Within r²SCAN, MnFeCoSi in F-43m is found to have a mean Bader charge (Mn) of 0.22 e, a mean Bader charge (Fe) of 0.22 e, a mean Bader charge (Co) of -0.26 e and a mean Bader charge (Si) of -0.18 e. Within HSE, TeSe2 in R-3m is found to have a computed least direct gap of 0.43 eV, a computed band gap with spin-orbit coupling of 0.25 eV and a computed least direct gap with spin-orbit coupling of 0.25 eV. K2CeScSe4 in P2/m was studied in r2SCAN+rVV10, where its site moments (Ce) equals 1.00 μB. Within r²SCAN, PdIrTe3 in Cmc21 is found to have a states at the Fermi level per eV per atom of its element (Pd 4d) of 0.62, a states at the Fermi level per eV per atom of its element (Ir 5d) of 0.71, a states at the Fermi level per eV per atom of its element (Te 5s) of 0.085 and a states at the Fermi level per eV per atom of its element (Te 5p) of 0.51. Within r²SCAN, Zr2FeCoIr2Al2 in P-4m2 is found to have a mean Bader basin volume (Zr) of 11.9 Å³, a mean Bader basin volume (Fe) of 14.9 Å³, a mean Bader basin volume (Co) of 14.8 Å³, a mean Bader basin volume (Ir) of 26.2 Å³ and a mean Bader basin volume (Al) of 6.8 Å³. Al2Ge2O7 in C2/c was studied in r²SCAN, where its quadrupole coupling size (Ge) equals 25.6 MHz and its highest NQR line (Ge) equals 4.26 MHz. Sm2Ti2O5S2 in I4/mmm was studied in r²SCAN, where its electrons per atom (filled shells, Sm 5d) equals 1.6, its band centre from the valence band top (filled shells, Sm 5d) equals -3.51 eV, its electrons per atom (filled shells, Ti 3d) equals 2.0, its band centre from the valence band top (filled shells, Ti 3d) equals -4.74 eV, its electrons per atom (filled shells, O 2p) equals 4.9 and its band centre from the valence band top (filled shells, O 2p) equals -3.91 eV. Within r²SCAN, Li5IrO5 in C2/m is found to have a nearest neighbours (Li–O) of 1.92 Å and a nearest neighbours (Ir–O) of 1.94 Å. Within r2SCAN+U+rVV10, MgMn4Cr2O12 in C2 is found to have an energy above hull of 90 meV/atom and a density of 4.42 g/cm³. RhPtZn4Ge2 in P-6m2 was studied in r²SCAN, where its unscreened plasma energy of free electrons equals 4.84 eV, its least unscreened plasma energy over polarisations equals 1.89 eV, its lowest plasmon equals 16.89 eV, its sunlight absorbed by an opaque piece equals 45 %, its daylight through a 10 nm film equals 21 % and its width of hyperbolic range equals 0.00 eV. Within r2SCAN+rVV10, Ag2SiTe3 in Cmc21 is found to have a distance to the next valence band of 0.06 eV. TaICl3 in Immm was studied in r2SCAN+rVV10, where its mean Bader charge (Ta) equals 2.06 e, its mean Bader charge (I) equals -0.39 e and its mean Bader charge (Cl) equals -0.56 e.